Task: estimate the r²SCAN result for LaZnAl (Pnma).
Answer: elastic modulus c11 111 GPa, elastic modulus c12 29.0 GPa, elastic modulus c13 43.9 GPa, elastic modulus c22 121 GPa, elastic modulus c23 26.5 GPa and elastic modulus c33 73.5 GPa